Calculated properties

Calculations on trigonal HfS8Ti2Zr (space group P3m1, no. 156) (+4.5% (0001) biaxial strain, out-of-plane dimension fixed) with LDA (remark: doubtful: the gap is so narrow that the bands may be crossed or inverted) yield a calculated min. direct gap of 0.068 eV. With SevenNet-l3i5 (machine-learned potential), we obtain for tetragonal ordered InAs0.5Sb0.5 (space group P4mm, no. 99) (initial symmetry Pmm2) an E_f of 0.00 eV per atom. Calculations on trigonal CIn2S (space group P3m1, no. 156) with PET-OMat-S (machine-learned potential) yield an elastic stiffness constant C44 of 23.07 GPa, a VRH Poisson's ratio of 0.273, a longitudinal sound velocity vl (polycrystalline) of 4.488 km/s, a transverse sound velocity vt of the polycrystalline aggregate of 2.507 km/s and a θD^el of 299.1 K. With r²SCAN, we obtain for ilmenite-type GeMnO3 (space group R-3, no. 148) (P = 5 GPa) a volume change of -2.536 %. Calculations on tetragonal Fe2Ni (space group I4/mmm, no. 139) (under biaxial strain of +0.8% in the (001) plane) with GGA-PBE yield an average DOS within approximately ±0.2 eV of the Fermi level of 0.815 states/eV per atom, a mean Fermi velocity ⟨vF⟩ of 3.507 10⁵ m/s, a near-EF spin polarization of -46.82 %, a highest spin magnetic moment among all atomic sites of 2.572 Bohr magnetons, a total energy per atom referenced to zero strain of 1.012 meV per atom and a mean in-plane stress (negative in compression) of 1.909 GPa. Calculations on a 2D sheet of MoTe2 with PBEsol+SOC yield a calculated min. direct gap of 1.088 eV. Calculations on cubic S3W (space group Pm-3m, no. 221) (under biaxial strain of +3% in the (001) plane) with GFN1-xTB (tight binding) yield a volume of 26.8 Å³ per atom. Calculations on cubic InLi2Pd (space group F-43m, no. 216) with GGA-PBEsol yield an average DOS within approximately ±0.2 eV of the Fermi level of 0.370 states/eV per atom, a mean Fermi velocity ⟨vF⟩ of 8.846 10⁵ m/s, an isotropically averaged Drude plasma energy of 7.228 eV and a mean ρ0 × λ over crystal directions of 8.896 10⁻¹⁶ Ω m². Calculations on monoclinic CO2 (space group C2, no. 5) (under biaxial strain of -1.5% in the (001) plane) with GGA-PBEsol yield an a-axis lattice constant of 5.969 angstrom, a unit-cell parameter b of 9.842 angstrom, a lattice parameter c of 4.028 angstrom, a mass density of 2.696 g/cm^3, an average nearest-neighbor distance ⟨dNN⟩ of 1.383 angstrom and a shortest C nearest-neighbour distance of 1.370 angstrom. In the lab, unstrained CO2 (solid, Pa-3) shows a density of 1.563 g/cm³ (dry ice). Calculations on SiGe3N4O2 (space group P1) (-1.6% uniaxial strain along [010]) with PBE0@PBE yield a calculated min. direct gap of 5.446 eV. With PBE+D3(BJ), we obtain for hexagonal Mo3S8Ta (space group P-6m2, no. 187) (under biaxial strain of +3% in the (0001) plane) an a-axis lattice constant of 3.284 angstrom, a lattice parameter c of 23.84 angstrom, a mass density of 5.410 g/cm^3, an average nearest-neighbor distance ⟨dNN⟩ of 2.439 angstrom, a shortest Mo nearest-neighbour distance of 2.430 angstrom and a longest Mo–X distance (X = first-shell neighbor) of 2.431 angstrom. With GGA-PBEsol, we obtain for tetragonal NaNbO3 (space group P4/mbm, no. 127) (under biaxial strain of +0.5% in the (100) plane) a total energy per atom referenced to zero strain of 0.531 meV per atom and a mean in-plane stress (negative in compression) of 1.776 GPa. With GGA-PBEsol, we obtain for monoclinic AlCuO6Si2 (space group C2/c, no. 15) a directional harmonic mean hole mass ⟨1/mh*⟩⁻¹ of 4.410 mₑ. Calculations on orthorhombic Au2KLiS2 (space group Amm2, no. 38) (+1.6% (001) biaxial strain, out-of-plane dimension fixed) with HSE06@PBE yield a calculated min. direct gap of 2.989 eV. With GFN1-xTB (tight binding), we obtain for hexagonal NbSSe (space group P-6m2, no. 187) ([0001] axis strained uniaxially by +1.5%) a volume of 16.4 Å³ per atom. Calculations on β-cristobalite O2Si (space group Fd-3m, no. 227) with MACE-MPA-0+D3(BJ) (machine-learned potential) yield a polycrystalline shear modulus in the Voigt-Reuss-Hill approximation of 54.46 GPa, an isotropic Young's modulus in the Voigt–Reuss–Hill (VRH) scheme of 145.5 GPa, an elastic stiffness constant C11 of 187.4 GPa, an elastic stiffness constant C12 of 128.4 GPa and an elastic stiffness constant C44 of 82.07 GPa. As measured, O2Si (amorphous) has a shear modulus of 30 GPa and a Young's modulus of 70 GPa (293 K). Calculations on monoclinic GeMg2O6Si (space group Cm, no. 8) (sheared by +1.12% between the [010] and [100] axes) with LDA yield an average electron effective mass of 0.37 mₑ. With GGA-PBEsol, we obtain for cubic Ag3CdNiSe4 (space group P-43m, no. 215) (ferromagnetic configuration) an average DOS within approximately ±0.4 eV of the Fermi level of 0.737 states/eV per atom, a near-EF spin polarization of -12.91 % and a highest spin magnetic moment among all atomic sites of 0.603 Bohr magnetons. With GGA-PBE, we obtain for monoclinic AlN4Sc2Y (space group P2, no. 3) an average electron effective mass of 0.38 mₑ. With GGA-PBEsol, we obtain for Ca2TiZrO6 (space group P4/mmm) a volume of 12.5 Å³ per atom. Calculations on ferroelectric LiNbO3 (+1.5% (0001) biaxial strain, out-of-plane dimension fixed) with SCAN (remark: doubtful) yield an average electron effective mass of 1.10 mₑ. Calculations on CoAgAl2 (space group P4/mmm) (-2% biaxial strain in the (001) plane) with r²SCAN yield a magnetic moment per atom of 0.13 μB per atom. Calculations on trigonal Ge5Si (space group P-3m1, no. 164) (-3% (0001) biaxial strain, out-of-plane dimension fixed) with GFN1-xTB (tight binding) (remark: without LO-TO splitting) yield a highest optical phonon frequency at Γ of 357 cm-1. With MACE-MPA-0 (machine-learned potential), we obtain for trigonal Hg6S5Se (space group P3m1, no. 156) a B0 of 46 GPa. Calculations on rhombohedral HgMg2O5Zn2 (space group R3m, no. 160) with PW91 yield a volume of 13.4 Å³ per atom. With GGA-PBEsol, we obtain for orthorhombic O6Pb2TiZr (space group Amm2, no. 38) a volume of 13.6 Å³ per atom. Calculations on orthorhombic CCsN (space group Amm2, no. 38) with r²SCAN (remark: without LO-TO splitting) yield a highest optical phonon frequency at Γ of 2132 cm-1. Calculations on orthorhombic PdSi2Zr (space group Pmn21, no. 31) ([001] axis strained uniaxially by +2%) with WC yield an average DOS within approximately ±0.2 eV of the Fermi level of 0.285 states/eV per atom. With PBE+D3, we obtain for Hg2STe (space group P-4m2) (remark: without LO-TO splitting) a highest optical phonon frequency at Γ of 210 cm-1. Calculations on cubic ordered LuAs0.75P0.25 (space group Pm-3m, no. 221) with GGA-PBEsol yield a lowest q = 0 optical phonon frequency ν_opt (minus sign if imaginary) of 76.13 cm-1. Calculations on B2 AlCo (space group Pm-3m, no. 221) with RPBE (remark: without LO-TO splitting) yield a highest optical phonon frequency at Γ of 320 cm-1. With SCAN, we obtain for orthorhombic O6PbSrTi2 (space group Amm2, no. 38) an average electron effective mass of 0.79 mₑ.